Computed values

| Crystal | Space group | Theory | States at the Fermi level per eV per atom of its element (Zr 4d) | States at the Fermi level per eV per atom of its element (Co 3d) | States at the Fermi level per eV per atom of its element (Rh 4d) |
|---|---|---|---|---|---|
| Zr2CoRh | Pmn21 | DFT (r2SCAN) | 0.53 | 0.35 | 0.16 |